We ran r2SCAN+D3(BJ) on P substituting for S (site 6 of 8) in HfTi2SnS8 (P3m1) (1 in 24) (remark: doubtful) and found that its substitution energy is 2.42 eV.
We ran mBEEF on the (010) facet of InAlS2 (No. 46) (d_slab = 18.0 Å) (remark: doubtful: it includes the strain energy of another functional's geometry) and found that its surface energy is 0.34 J/m².